Computed values

Task: estimate the LAK on r2SCAN geometries result for a Zn atom (bonded to 4 O; 2.55 Å from the defect) at interstitial H (charge +1; as a hydroxyl; nearest metals Zn at 2.5 Å, Ga at 2.5 Å, Zn at 2.5 Å, In at 2.7 Å and In at 2.7 Å) in amorphous phase of In-Ga-Zn-O with 2:1:2 cation stoichiometry (remark: such values missed their lab check; a learned potential made the glass; includes a lasting rearrangement of the glass).
Answer: ⁶⁷Zn quadrupole coupling C_Q (eQV_zz/h) -24.0 MHz

Q: What does ωB97M-V//ωB97X-D3(BJ) give for the gas-phase dissociative electron attachment e⁻ + TeMe(NHtBu) → Te(NHtBu) + CH3⁻ (remark: not checked against measurements)?
A: The thermodynamic threshold (T = 0 K) is 2.09 eV.